First-principles data

monoclinic La₂Ir₂Si₂C [C2/m, no. 12]
functional: DFT (r2SCAN)
optical reflectivity R at 450 nm: 45 %
optical reflectivity R at 550 nm: 46 %
optical reflectivity R at 633 nm: 47 %
optical reflectivity R at 650 nm: 47 %

cubic TiPdCuSn [F4̄3m, no. 216]
functional: DFT (r2SCAN)
optical reflectivity R at 450 nm: 50 %
optical reflectivity R at 550 nm: 37 %
optical reflectivity R at 633 nm: 44 %
optical reflectivity R at 650 nm: 45 %

Ca3Ni2Ga3 [Cmcm]
functional: DFT (r2SCAN)
optical reflectivity R at 450 nm: 53 %
optical reflectivity R at 550 nm: 59 %
optical reflectivity R at 633 nm: 59 %
optical reflectivity R at 650 nm: 59 %

hexagonal ordered BaCuAs₀.₅P₀.₅ [P6̄m2, no. 187]
functional: DFT (r2SCAN)
optical reflectivity R at 450 nm: 38 %
optical reflectivity R at 550 nm: 42 %
optical reflectivity R at 633 nm: 43 %
optical reflectivity R at 650 nm: 42 %

tetragonal NdCrAsO [P4/nmm, no. 129]
functional: DFT (r2SCAN)
optical reflectivity R at 450 nm: 27 %
optical reflectivity R at 550 nm: 23 %
optical reflectivity R at 633 nm: 29 %
optical reflectivity R at 650 nm: 29 %

rhombohedral Ir₂AuSi₄ [R3̄m, no. 166]
functional: DFT (r2SCAN)
optical reflectivity R at 450 nm: 47 %
optical reflectivity R at 550 nm: 43 %
optical reflectivity R at 633 nm: 49 %
optical reflectivity R at 650 nm: 51 %

Zn5Ga8Al [I-4]
functional: DFT (r2SCAN)
optical reflectivity R at 450 nm: 83 %
optical reflectivity R at 550 nm: 82 %
optical reflectivity R at 633 nm: 81 %
optical reflectivity R at 650 nm: 81 %

monoclinic Sr₂CaLaTe₄ [P2/m, no. 10]
functional: r2SCAN+rVV10
optical reflectivity R at 450 nm: 22 %
optical reflectivity R at 550 nm: 16 %
optical reflectivity R at 633 nm: 13 %
optical reflectivity R at 650 nm: 13 %